{"formula": "B4 ZnO", "case": "(10-10) face, 8.5 Å film", "measured": "bulk ZnO (wurtzite, P63mc): band gap = 3.37 eV", "xc": "PBE0@PBE", "calculated electronic band gap [eV]": 3.37}